Calculated properties

[HSE06@PBE] CuAu-ordered Al₀.₅Ga₀.₅As (P-4m2, tetragonal): calculated largest gap near EF = 1.571 eV, calculated occupied-unoccupied gap = 1.571 eV
[rVV10] TiGaCl6 (R3): E_f = -1.53 eV/atom
[PBE] HfAl₄NbC₆ (C2/m, monoclinic): average distance from Hf to its 6 nearest neighbors = 2.248 Å, average distance from Al to its 6 nearest neighbors = 2.188 Å
[LDA] HfSn₃O₈ (Pmmm, orthorhombic), Ga atom occupying a Sn lattice site (Ga_Sn) (site 2 of 3), 1 in 6 (remark: doubtful: it includes the strain energy of another functional's geometry): substitution energy = 1.95 eV
[r2SCAN+D3(BJ)] In2SeS (P63mc), sheet, 1 layer: energy of cleavage = 0.26 J m⁻²
[LDA] LaB₆ (Pm-3m, cubic): average DOS within approximately ±0.4 eV of the Fermi level = 0.136 states/eV per atom
[PBE] Ga₃As₂Sb (P3m1, trigonal), (11-20) surface, 8.4 Å film: ionisation energy = 4.81 eV
[LDA] RhCu (P-6m2) (remark: doubtful: it includes the strain energy of another functional's geometry): E_f = 0.17 eV/atom